- cubic trimolybdenum silicide (Mo<sub>3</sub>Si) (Pm-3n, No. 223), titanium diffusion by exchange with a vacancy, on Mo's site, paired with a vacancy of Mo: optB86b-vdW on r²SCAN geometries (remark: not checked against measurements) solute–vacancy binding enthalpy at 0 K (positive when the pair is bound) -0.04 eV